DFT results

crystal	space group	theory	energy relative to the composition-weighted average of SiC and SiGe in their P63mc forms [meV per atom]
Si4Ge3C	P3m1	SevenNet-0 (machine-learned potential)	305.7